{"formula": "H3O⁺-assisted cleavage of the Ge–N bond in GeF3-NH2 (a model cluster for the oxidized germanium nitride surface) by HF in water", "case": "reactants plus 3 explicit H2O, preformed etchant complex conc. 1 M, associative mechanism", "xc": "PBE0-D3(BJ)/SMD//B3LYP-D4", "remark": "this method missed its lab check", "Gibbs energy of the fourth transition state relative to the separated reactants (Ge-N breaks and H transfer, 25 °C) [kJ/mol]": 20.0, "Gibbs energy of the product complex relative to the separated reactants (25 °C) [kJ/mol]": -100.6}
{"formula": "aqueous Si-N acid hydrolysis of SiF3-NHSiH3 (SiN cluster model) with H3O⁺", "case": "microsolvated by 6 extra waters, 1 mol/L etchant, associative route", "xc": "LC-ωPBE-D3(BJ)/SMD//B3LYP-D4", "remark": "this method missed its lab check; no saddle was found, so a constrained structure stands in for it", "Gibbs energy of the fourth transition state relative to the separated reactants (Si-N breaks, 25 °C) [kJ/mol]": 8.3}
{"formula": "breaking of the Si-O bond in a cluster model of SiO2, SiF3-OSi(OH)3, on reaction with HF2⁻ in the aqueous phase", "case": "microsolvated by 6 extra waters, 1 mol/L etchant, associative route", "xc": "ωB97M-V/SMD//B3LYP-D4", "remark": "this method missed its lab check", "Gibbs energy of the fourth transition state relative to the separated reactants (Si-O breaks, 25 °C) [kJ/mol]": -25.7, "Gibbs energy of the product complex relative to the separated reactants (25 °C) [kJ/mol]": -51.4}
{"formula": "Si-O scission by HF(aq) in SiF3-OGa(OH)2(H2O) (Ga silicate cluster)", "case": "microsolvated by 3 extra waters, 1 mol/L etchant, associative route", "xc": "ωB97M-V/SMD//B3LYP-D4", "remark": "this method missed its lab check; in ωB97M-V/SMD it lies below a neighboring minimum, so is no barrier from that side; includes the metal's uptake of water; the metal may hold too few waters; forms with a further bridge, which can be much lower, were left out", "Gibbs energy of the fourth transition state relative to the separated reactants (H transfer, 25 °C) [kJ/mol]": -32.5}
{"formula": "the aqueous cleavage of the Ge-O bond of GeF3-OSi(OH)3 (a cluster model of a silicate of Ge) by H3PO4", "case": "3 further explicit waters, etchant at 1 mol/L, associative path", "xc": "r2SCAN-D4/SMD//B3LYP-D4", "remark": "this method missed its lab check; in ωB97M-V/SMD it lies below a neighboring minimum, so is no barrier from that side", "Gibbs energy of the fourth transition state relative to the separated reactants (H transfer, 25 °C) [kJ/mol]": -55.5, "Gibbs energy of the fifth transition state relative to the separated reactants (H transfer, 25 °C) [kJ/mol]": -52.8}
{"formula": "reaction of HF with Si(OH)2F–OSi(OH)3 (model compound for SiO2) that cleaves the Si–O linkage in aqueous solution", "case": "A-type (associative) path, +1 explicit H2O, 1 M etchant", "xc": "PBE0-D3(BJ)/SMD//B3LYP-D4", "remark": "this method missed its lab check", "Gibbs energy of the fourth transition state relative to the separated reactants (Si-O breaks, 25 °C) [kJ/mol]": 39.0, "Gibbs energy of the product complex relative to the separated reactants (25 °C) [kJ/mol]": 10.4}
{"formula": "cleavage of the Ti–O bond of the titanium silicate cluster model Ti(OSiH3)2(OH)-OSiH3 by HF2⁻ in water", "case": "extra explicit waters: 3, etchant: 1 M, path: new group binds to the metal first", "xc": "LC-ωPBE-D3(BJ)/SMD//B3LYP-D4", "remark": "this method missed its lab check; no saddle was found, so a constrained structure stands in for it; includes the metal's uptake of water; the metal may hold too few waters; forms with a further bridge, which can be much lower, were left out", "Gibbs energy of the fourth transition state relative to the separated reactants (Ti-O breaks, 25 °C) [kJ/mol]": 2.5}
{"formula": "reaction of HF with Zr(OH)3–OZr(OH)3 (model compound for ZrO2) that cleaves the Zr–O linkage in aqueous solution", "case": "extra explicit waters: 6, etchant: 1 M, path: new group binds to the metal first", "xc": "LC-ωPBE-D3(BJ)/SMD//B3LYP-D4", "remark": "this method missed its lab check; the vibrations don't confirm a saddle; includes the metal's uptake of water; the metal may hold too few waters; forms with a further bridge, which can be much lower, were left out", "Gibbs energy of the fourth transition state relative to the separated reactants (Zr-O breaks, 25 °C) [kJ/mol]": -87.7}
{"formula": "reaction of HF with SiF-O in water that breaks its Si-O bond at a corner of the prism Si6O9, on the edge between the two triangles, with H at the other corners (cluster model of SiO2)", "case": "microsolvated by 3 extra waters, 1 mol/L etchant, associative route", "xc": "ωB97M-V/SMD//B3LYP-D4", "remark": "this method missed its lab check", "Gibbs energy of the fourth transition state relative to the separated reactants (Si-O breaks, 25 °C) [kJ/mol]": 38.9, "Gibbs energy of the product complex relative to the separated reactants (25 °C) [kJ/mol]": 23.6}
{"formula": "silicon nitride wet-etch step in which water, aided by H3PO4, cleaves the Si-N bond of the model cluster Si(NH2)3-N(SiH3)2 in aqueous solution", "case": "microsolvated by 3 extra waters, 1 mol/L etchant, associative route", "xc": "ωB97M-V/C-PCM//B3LYP-D4", "remark": "this method missed its lab check", "Gibbs energy of the fourth transition state relative to the separated reactants (Si-O forms, 25 °C) [kJ/mol]": 15.6, "Gibbs energy of the fourth intermediate relative to the separated reactants (adduct, 25 °C) [kJ/mol]": -24.4, "Gibbs energy of the fifth intermediate relative to the separated reactants (adduct, 25 °C) [kJ/mol]": -69.6, "Gibbs energy of the sixth transition state relative to the separated reactants (H transfer, 25 °C) [kJ/mol]": -21.5, "Gibbs energy of the sixth intermediate relative to the separated reactants (adduct, 25 °C) [kJ/mol]": -21.4, "Gibbs energy of the seventh transition state relative to the separated reactants (Si-N breaks, 25 °C) [kJ/mol]": 10.4}